Calculated properties

amorphous gallium zinc oxide with an atomic Ga:Zn ratio of 1:1, Zn atom (with a share of the trapped electrons; neighbours O at 1.95 and 2.10 Å; nearest metal Zn at 2.48 Å; 1.43 Å from the defect) at an O vacancy (charge 0; the missing O was bonded to 1 Ga and 3 Zn; nearest metals Zn at 1.4 Å, Zn at 1.8 Å, Zn at 2.1 Å, Ga at 2.2 Å and Ga at 3.5 Å) by r2SCAN (remark: a learned potential made the glass) → gain of s electrons in the atom's sphere (relative to the same atom without the defect) 0.13